First-principles data

Task: estimate the r2SCAN+D3(BJ)-ATM result for monoclinic Ag₃Br₃INa in Cm, No. 8.
Answer: mean electronic dielectric constant ε∞ 3.577 and direction-averaged n(0) 1.891

Q: What does r2SCAN+D3(BJ)-ATM give for monoclinic Ge₂Na₂O₅ in C2/m, No. 12?
A: The mean electronic dielectric constant ε∞ is 2.958 and the direction-averaged n(0) is 1.720.

Task: estimate the PBEsol result for GeSnSSe in Cm (remark: doubtful).
Answer: mean electronic dielectric constant ε∞ 20.96 and direction-averaged n(0) 4.578

Task: estimate the PBEsol result for orthorhombic In₂STe in Pmn2₁, No. 31 (remark: doubtful).
Answer: mean electronic dielectric constant ε∞ 14.88 and direction-averaged n(0) 3.858

Q: What does PBEsol give for RbLiI2 in Cmcm?
A: The mean electronic dielectric constant ε∞ is 3.179 and the direction-averaged n(0) is 1.783.

Q: What does r2SCAN give for Y3Lu3WO12 in R3?
A: The mean electronic dielectric constant ε∞ is 4.295, the direction-averaged n(0) is 2.072 and the extraordinary minus ordinary refractive index is -0.049.

Q: What does PBEsol give for rhombohedral CdS₃Se₂Zn₄ in R3m, No. 160 (remark: doubtful)?
A: The mean electronic dielectric constant ε∞ is 6.673 and the direction-averaged n(0) is 2.583.

Q: What does PBEsol give for monoclinic Li₂O₃Pt in C2/m, No. 12?
A: The mean electronic dielectric constant ε∞ is 5.466 and the direction-averaged n(0) is 2.338.